Simulation summary

PtNiGe₂ (space group P2₁/m, No. 11), (010) facet, t_film = 7.2 Å by DFT (PBEsol) → mean distance to the nearest neighbour 2.367 Å, distance between the film's outermost nuclei 5.546 Å, shortest distance between two atoms 2.305 Å